{"compound": "Nb3V3SnGe", "space_group": "Pmm2, #25", "method": "PET-OMat-S (machine-learned potential)", "E_f [eV per atom]": -0.14}